Pb<sub>5</sub>CdS<sub>6</sub> in P-3m1, no. 164 was studied in HSE12, where its calculated minimum direct band gap equals 1.192 eV. Within GGA-PBEsol, NaTaO3 in Cmmm is found to have a calculated minimum direct band gap of 2.883 eV. Measurements on NaTaO3 (perovskite, Pnma) find a band gap of 4.0 eV (approximate). Within DD-r2SCANH, GaScIn<sub>2</sub>N<sub>4</sub> in Cm, no. 8 ((100) biaxial strain, ε<sub>∥</sub> = +2%, ε<sub>⊥</sub> = 0) is found to have a calculated minimum direct band gap of 2.394 eV. Within DD-RSH-CAM, Hf<sub>3</sub>SiO<sub>8</sub> in P-43m, no. 215 is found to have a calculated minimum direct band gap of 7.197 eV.